DFT results

In6AlGaN8 (Cm) was studied in PBE0, where its calculated band gap equals 2.25 eV.
Within HSE06@PBE, magnesia is found to have a calculated band gap of 6.47 eV. In the lab, it shows a band gap of 8.0 eV (NaCl type).